Calculated properties

monoclinic zirconium oxide, Sc-Nb pair (Sc_Zr–Nb_Zr), charge -1, spin 1/2, about C1 symmetry, nucleus: O with 1 Nb at 2.13 Å and 3 Zr at 2.16 to 2.28 Å, 2.13 Å from the atom with the most spin by DD-PBE0 on HSE06 geometries → isotropic ¹⁷O hyperfine coupling a 1.52 MHz, axial ¹⁷O hyperfine coupling b (A∥ = a + 2b) -2.48 MHz, net spin on the atom (in its Voronoi cell) 0.023 electrons
gas-phase proton-transfer reaction In(CH3)2Cl + HCl → In(CH3)Cl2 + CH4 by ωB97X-D3(BJ) → reaction entropy at 298 K and 1 bar -10.3 J/(mol K), zero-point contribution to the reaction enthalpy 9.5 kJ/mol
bixbyite indium sesquioxide, As atom occupying an O lattice site by r²SCAN → distance from the As atom to its nearest neighbour, O (charge +7) 1.75 Å, displacement of the As atom from the lattice site (charge +7) 1.76 Å
AuAl2 (Fm-3m), Na migration by the vacancy mechanism, on Al's site, paired with a vacancy of Al by optB86b-vdW on r2SCAN geometries (remark: not checked against measurements; activation energies built on it missed their lab check) → migration barrier (in all three dimensions) 0.94 eV, top of the highest hop in which the guest moves (above the lowest guest-vacancy pair) 0.09 eV
hydroxylated α-cristobalite SiO2(101) (single silanols, 4.9 OH/nm²), band of the rock of CH3 bonded to C (mixed with the C-C stretch of CH3 bonded to C; the 3rd highest in wavenumber of 5 such; 4 modes per cell) at the reacting site after the step O-SiMe3* + [AlMe2(OiPr)]2 → O-Al2Me3(OiPr)2* + SiMe4 (earlier: SiMe3(NMe2) binds at O-H and loses NMe2 as HNMe2), 1.6 nm² cell by PBEsol (remark: not checked against measurements; the product may have lower forms; rough, from few k-points) → infrared intensity (per cell, summed over both in-plane directions) 22 km/mol
hydroxylated monoclinic HfO2(-111), with 2.3 terminal OH and 2.3 bridging OH per nm², surface Hf atom (bonded to 6 O, and to N of the adsorbate; 1.5 Å below the adsorbate-free surface's top heavy atom; one of 2 alike) beside intact adsorbed W(NtBu)2(NMe2)2, coverage 0.57 per nm² by r2SCAN ΔSCF on r2SCAN+rVV10 geometries (remark: its lab check passed, but had no case like this; its calibration, in a metal, may not carry over; at best metastable, as a reacted form is lower; less sure for a transition metal in a compound) → core-level Hf 4f7/2 binding energy (from the vacuum level of the adsorbate-free surface, calibrated to one measured line) 21.27 eV
a-InGaO (In:Ga = 1:2), O atom (neighbours Ga at 1.88 Å (which has 4 O), Ga at 1.90 Å (4 O), Ga at 1.91 Å (4 O); 2.08 Å from the defect) at an O vacancy (charge +2; the missing O was bonded to 3 Ga; nearest metals Ga at 2.0 Å, Ga at 2.1 Å, Ga at 2.2 Å, In at 3.2 Å and Ga at 3.7 Å), 1 eV broadening, energy scale calibrated to ZnO's measured peak by r2SCAN with half a core hole (remark: such values missed their lab check; a learned potential made the glass; includes a lasting rearrangement of the glass) → onset of the O K-edge absorption (where the cross-section reaches 0.25 Mb) 533.07 eV, centroid of the O K-edge absorption (over 528 to 548 eV) 539.26 eV, peak energy of the O K-edge absorption (1st of 3 peaks) 535.3 eV, peak energy of the O K-edge absorption (2nd of 3 peaks) 537.8 eV, peak energy of the O K-edge absorption (3rd of 3 peaks) 546.1 eV
gaseous GeO(OH)2, name: dihydroxooxogermanium by binary-encounter-Bethe (BEB) theory on G0W0 levels//ωB97X-D3(BJ) (remark: not checked against measurements) → electron energy at the peak of the ionization cross section 88 eV
the aqueous cleavage of the Si-H bond of Si(OH)-H on an edge of a ten-atom cage cut from silicon and capped with H, as on a (100) face (a cluster model of silicon) by HF with H3O⁺, 3 further explicit waters, etchant at 1 mol/L, its parts already together, an alternative to the lowest path found, associative path by r2SCAN-D4/SMD//B3LYP-D4 (remark: this method missed its lab check) → Gibbs energy barrier at 25 °C (largest rise from the reactants or any minimum reached first) 66.4 kJ/mol
vacancy-compensated Y-doped Pca2₁ ZrO2, Y on 12.5% of cation sites and vacancies on 3.12% of O sites, (001) film at 0% biaxial strain, one quasi-random Zr28Y4O62 cell by r²SCAN (remark: not checked against measurements; a more distorted form of the stress-free polar phase is lower) → lattice constant a 5.298 Å, lattice constant b 5.112 Å, lattice constant c 5.166 Å
CH3CHCHC* → CH2CHCHC* + H* on Al/Cu-terminated θ-CuAl2(101) by rev-vdW-DF2 (remark: this method missed its lab check) → activation barrier from the adsorbed reactant 1.26 eV
antipolar orthorhombic (Pbca) ZrO2 with Be on 3.12% of the cation sites and compensating vacancies on 1.56% of the O sites, clamped to the polar phase's (001) plane at +2% biaxial strain, in its own lowest orientation, one quasi-random Zr31BeO63 cell by r²SCAN (remark: not checked against measurements) → energy relative to the polar Pca21 film -10.8 meV per formula unit